DFT results

With r2SCAN+rVV10, we obtain for a single Ti adatom on bare GaN(10-10) (remark: the adatom is metastable, as it's lower once it enters or rearranges the surface) a d<sub>min</sub>(adatom–N) at the lowest-energy adsorption site of 1.92 Å, a Δz from the clean surface's topmost atom, at the most stable binding site of 1.30 Å, a net atomic charge from Bader analysis at the most stable site of 1.28 e and an adatom spin moment magnitude (Hirshfeld) at the preferred adsorption site of 1.04 Bohr magnetons. Calculations on a single Pt adatom on bare AlN(10-10) with r2SCAN+rVV10 yield a d<sub>min</sub>(adatom–N) at the lowest-energy adsorption site of 1.98 Å, a Δz from the clean surface's topmost atom, at the most stable binding site of 1.61 Å, a net atomic charge from Bader analysis at the most stable site of -0.45 e and an adatom spin moment magnitude (Hirshfeld) at the preferred adsorption site of 0.00 Bohr magnetons.